Task: estimate the HSE06+D3(BJ) result for an S vacancy with added H near the interface of amorphous Al2O3 on monolayer MoS2 (1.5 Å into the monolayer MoS2 from interface 1) (remark: one site in one model; this method missed its lab check).
Answer: isotropic Mo-95 hyperfine coupling of the atom with the most spin (charge state -1) 28.4 MHz